* layered hexagonal AlN co-doped with 8.33 cat% Mg and 8.33 cat% Hf, held flat, film constrained in plane to the (0001) net of the wurtzite phase, equibiaxial strain 0%, alloy modeled by one Al₄₀Mg₄Hf₄N₄₈ SQS: DFT-LDA (remark: the same calculation in HSE06 missed its lab check) theoretical band gap Eg (counting any defect levels) 1.82 eV
* zirconium-doped Ga₂O₃ in the α (R-3c) phase (Zr on 3.12% of Ga sites, 1.3×10²¹ Zr atoms per cm³), periodic dopants in charge state q = 0, undoped lattice parameters from r2SCAN, w/o SOC: r2SCAN meta-GGA (remark: the same calculation in HSE06 missed its lab check) m*_opt ∥ c (undoped host, rigid bands, same n) 0.454 m_0, free-carrier optical mass for light polarized perpendicular to c (rigid-band host, equal electron concentration) 0.431 m_0
* (111) facet of CdF₂, reaction Cd(py)* + 2 F* → Cd vacancy + CdF2(py)(g) (py = pyridine) at a top Cd atom (originally bonded to 7 F), periodic surface cell, 1.50 nm² in area: ωB97M-V//r2SCAN+rVV10 (remark: not checked against measurements) energy required for desorption of the etch product 4.75 eV
* zinc-blende GaAs [F4̄3m], complex of an arsenic vacancy defect and tin replacing gallium, charge +2, atom: Sn with 3 As at 2.69 to 2.70 Å, part of the defect: r2SCAN ΔSCF (remark: such values missed their lab check, which had only other elements; one k-point can split like atoms by about 0.3 eV) ΔEB(Sn 3d) relative to Sn_Ga (q = +1) -0.38 eV, initial-state Sn 3d binding-energy shift with respect to the Sn_Ga defect with charge +1 -0.35 eV, final-state screening term in ΔEB(Sn 3d) relative to Sn_Ga(q = +1) -0.03 eV
* wurtzite AlN, complex of zinc replacing aluminum and gallium replacing aluminum, charge +1, spin 1, about Cs symmetry, nucleus: Zn with 4 N at 1.92 to 2.15 Å, part of the defect, 2.15 Å from the atom with the most spin: PBEsol on HSE06 geometries ⁶⁷Zn quadrupolar coupling constant CQ -34.9 MHz, integrated spin magnetization in the atom's Voronoi volume 0.114 electrons
* an extra Ga atom in amorphous Ni55W45, relaxed from the largest voids, mean over sites: RPBE on r2SCAN geometries (remark: the same calculation in r2SCAN missed its lab check; a learned potential made the glass; other atoms move most in some hops; single hops understate the barrier to diffusion) single-hop diffusion barrier, easiest hop 2.03 eV
* the aqueous half-reaction [Cu(NH3)3(H2O)3]³⁺ + e⁻ ⇌ [Cu(NH3)3(H2O)2]²⁺ + H2O: LC-ωPBE-D3(BJ)/SMD//B3LYP-D4 with no outer waters and a literature proton hydration energy (remark: the same calculation in ωB97M-V/SMD missed its lab check; the method's mean absolute error on like measurements is 0.44 V) standard-state reduction potential referenced to SHE 2.80 V
* CO adsorbed on Al/Ru-terminated RuAl(110): detailed balance with unit sticking on rev-vdW-DF2 (remark: this method missed its lab check on binding energies) log10 k_des(200 °C) in s⁻¹ -7.7, log10 k_des(300 °C) in s⁻¹ -3.7, log10 k_des(400 °C) in s⁻¹ -0.9
* WSi₂, [11̄1] step on the (110) surface, C11b phase, 13.7 Å terraces on the (4 3 1̄) vicinal, unreconstructed step one layer high, edge termination lowest in energy in PBEsol at mid μ, least-coordinated Si is 5-fold coordinated, stoichiometric, the W atom with 9 neighbours in a 3.13 Å sphere: DFT (PBEsol) displacement Δz from the ideal bulk site along the outward normal of the vicinal surface -0.01 angstrom, average change from bulk in the lengths of bonds to neighboring atoms 0.0 %, occupied d-band center relative to the Fermi level -2.63 eV
* GaN with Si₃N₄ films on its polar faces, N atom (bonded to 2 Si at 1.65 to 1.66 Å with an angle of 142°; 3.3 Å from the defect's centre; 2.1 Å into the amorphous Si3N4 from the interface at the N face (000-1) of GaN) at an N vacancy (charge +1; 5.3 Å into the amorphous Si3N4 from the interface at the N face (000-1) of GaN) in a stack: HSE06 ΔSCF (remark: atoms' shifts narrowly missed their lab check; one small model of the interface; includes a wider rearrangement of the stack; atoms move off their sites; a bond of the stack has broken; includes this model's interface dipole) N 1s XPS chemical shift relative to the average binding energy inside defect-free GaN -1.57 eV
* bare Si(111), with adatoms and rest atoms (2×2), O atom (in C2H4O2; bonded to C, and to Si of the surface) of reacted acetic acid (inserted into a surface Si-Si bond), 0.65 nm⁻² coverage: PBEsol ΔSCF on r2SCAN+rVV10 geometries (remark: the real surface's full reconstruction is left out; other products may be lower) O 1s core ionization energy (relative to the vacuum level of the surface with no adsorbate, calibrated using one experimental peak) 536.27 eV
* Os [P6₃/mmc], under (0001)[21̄1̄0] shear, all other stress components relaxed: RPBE true (Cauchy) shear stress when sheared by 1.4% 3.49 GPa, true (Cauchy) shear stress when sheared by 3.5% 8.60 GPa, true (Cauchy) shear stress when sheared by 7% 16.2 GPa